[DFT (r2SCAN)] ordered Si0.5Ge0.25Sn0.25 (P-6m2), Bi on the Sn site, 1 of 8 replaced: mean density of states in a window of roughly ±0.4 eV centred on E_F = 0.147 states/eV per atom
[DFT (r2SCAN)] TaNbC2 (P-6m2), neutral Nb vacancy, 32-atom cell (remark: doubtful): mean density of states in a window of roughly ±0.4 eV centred on E_F = 0.333 states/eV per atom
[WC] CoNi2Si6 (Immm): mean density of states in a window of roughly ±0.4 eV centred on E_F = 0.189 states/eV per atom
[DFT-PBE] Li2Mg (Cmcm), Pb on the Mg site, 1 of 12 replaced: mean density of states in a window of roughly ±0.4 eV centred on E_F = 0.450 states/eV per atom
[DFT-PBE] TaMoIr2Si2 (Pmc2_1): mean density of states in a window of roughly ±0.4 eV centred on E_F = 0.485 states/eV per atom, spin polarisation near the Fermi level = 1.21 %, largest local magnetic moment (spin contribution) = 0.409 Bohr magnetons
[DFT (r2SCAN)] ordered Ba0.5Sr0.5Ga4 (C2/m): mean density of states in a window of roughly ±0.4 eV centred on E_F = 0.248 states/eV per atom
[SCAN] diamond-cubic Ge (Fd-3m) (remark: doubtful): mean density of states in a window of roughly ±0.4 eV centred on E_F = 0.040 states/eV per atom
[DFT-PBEsol] AuSb2 (Pa-3), Sn on the Sb site, 6.25% Sn doping: mean density of states in a window of roughly ±0.4 eV centred on E_F = 0.401 states/eV per atom
[DFT-PBE] Nb6SnPb (Pm-3), In on the Sn site, 1 of 4 replaced (remark: doubtful): mean density of states in a window of roughly ±0.4 eV centred on E_F = 1.076 states/eV per atom
[optB88-vdW] Ti2TaNbO8 (Immm): mean density of states in a window of roughly ±0.4 eV centred on E_F = 0.498 states/eV per atom, spin polarisation near the Fermi level = 23.53 %, largest local magnetic moment (spin contribution) = 0.255 Bohr magnetons, mixing enthalpy with respect to Cmmm TiNbO4 and Cmmm TiTaO4 = -3.000 meV/atom
[revPBE+D3(BJ)] EuGe2-type CaSi2 (P-3m1), In substituting for Si, 1 in 18: mean density of states in a window of roughly ±0.4 eV centred on E_F = 0.185 states/eV per atom
[PBE+D3(BJ)] BC2As (Pmm2), neutral C antisite on the B site, biaxially strained by +1% in the (100) plane, cell of 32 atoms: mean density of states in a window of roughly ±0.4 eV centred on E_F = 0.080 states/eV per atom
[SCAN] Hf5ScFeSb2 (Amm2): mean density of states in a window of roughly ±0.4 eV centred on E_F = 0.646 states/eV per atom, mixing enthalpy with respect to P-62m Sc6FeSb2 and P-62m Hf6FeSb2 = 27.04 meV/atom
[rev-vdW-DF2] MoSi3C4 (P3m1) (remark: doubtful: the average over energy may be far from the value at the Fermi level itself, and can even change the other way): mean density of states in a window of roughly ±0.4 eV centred on E_F = 0.306 states/eV per atom
[rev-vdW-DF2] Hf2TaNb2C5 (C2/m): mean density of states in a window of roughly ±0.4 eV centred on E_F = 0.295 states/eV per atom
[DFT (LDA)] rutile MoO2, neutral Mo monovacancy, 24-atom supercell: mean density of states in a window of roughly ±0.4 eV centred on E_F = 0.629 states/eV per atom, spin polarisation near the Fermi level = 14.78 %, M_tot per cell = 5.688 Bohr magnetons, largest local magnetic moment (spin contribution) = 1.228 Bohr magnetons
[DFT-PBEsol] LuZrPtAu3 (Cm): mean density of states in a window of roughly ±0.4 eV centred on E_F = 0.348 states/eV per atom
[DFT-PBE] HfZrTi2N4 (Pmmm), neutral Hf vacancy, 32-atom cell: mean density of states in a window of roughly ±0.4 eV centred on E_F = 0.395 states/eV per atom
[vdW-DF-cx] V2RhCoGe2 (Pmn21): mean density of states in a window of roughly ±0.4 eV centred on E_F = 0.938 states/eV per atom
[DFT-PBEsol] MnCo7 (R-3m): mean density of states in a window of roughly ±0.4 eV centred on E_F = 1.345 states/eV per atom, spin polarisation near the Fermi level = -57.45 %, largest local magnetic moment (spin contribution) = 2.698 Bohr magnetons
[DFT-PBEsol] Ru2PS2Br (P2_1), Te on the Br site, 1 of 4 replaced (remark: doubtful): mean density of states in a window of roughly ±0.4 eV centred on E_F = 0.275 states/eV per atom
[DFT-PBE] Hf3Mo2WN6 (P-62m): mean density of states in a window of roughly ±0.4 eV centred on E_F = 0.481 states/eV per atom
[DFT (LDA)] Hf2ZrTa3N6 (P3m1): mean density of states in a window of roughly ±0.4 eV centred on E_F = 0.298 states/eV per atom
[DFT-PBE] C15 YRh2, La on the Y site, 25% La doping: mean density of states in a window of roughly ±0.4 eV centred on E_F = 0.734 states/eV per atom